formula & symmetry & case & functional & remark & result & observed \\
\hline
MoCr$_4$ & I4/m, no. 87 & (100)-oriented surface, 6.5 Å thick & HSE06 & doubtful: it includes the strain energy of another functional's geometry & γ$_{surf}$ 3.68 J/m² & - \\
PdSnSe2 & R-3m & (11-20) surface, 7.9 Å film & r2SCAN & - & γ$_{surf}$ 0.44 J/m² & - \\
UAsTe & P4/nmm, no. 129 & (100)-oriented surface, 8.1 Å thick & PBEsol & - & computed energy gap 0.00 eV & bulk UAsTe (UGeTe type, I4/mmm): band gap = 0 eV (metallic, no gap) \\
Ta4NbC4 & I4/m & N substituting for C, 1 in 16 & r2SCAN+rVV10 & - & near-Fermi-level density of states (DOS, window half-width ≈ 0.4 eV) 0.319 states/eV per atom & - \\
IrCu$_3$ & P4/nmm, no. 129 & (100)-oriented surface, 5.4 Å thick & r2SCAN & - & γ$_{surf}$ 2.10 J/m² & - \\
Ba$_2$OsInO$_6$ & Fm$\bar{3}$m, no. 225 & Rb substituting for Ba, 1/6 substitution & HSEsol & not the ground state & computed widest DOS gap near the Fermi level E$_F$ 1.459 eV; computed energy of the lowest unoccupied state relative to the highest occupied state 0.000 eV; M$_{tot}$ per cell 8 Bohr magnetons; highest spin moment of any atom 1.561 Bohr magnetons & - \\
CaVB4 & P6/mmm & Mn substituting for V, 1 in 4 & TPSS & doubtful: it includes the strain energy of another functional's geometry & substitution energy E$_{sub}$ 1.72 eV & - \\
Mg$_4$PdZn$_2$ & - & (0001) thin film, with a thickness of about 7 Å, orientation given in the ordered crystal's own axes & r2SCAN & doubtful & work function Φ 3.38 eV & - \\
neptunium & P4/nmm, no. 129 & - & WC & - & computed energy gap 0.00 eV & band gap = 0 eV (β, metallic, no gap) \\
BaMg2Zn2Ge2 & R-3m & (11-20) surface, 6.7 Å film & r2SCAN & - & γ$_{surf}$ 0.57 J/m² & - \\
BiAs5Sb2Se4Te8 & Pm & - & HSE06+D3 & - & atomic volume 28.5 Å³ per atom & - \\
GeSbSe & C2/m, no. 12 & 2D slab, 2 layers thick & rev-vdW-DF2 & - & ionization potential (IP) 4.73 eV & - \\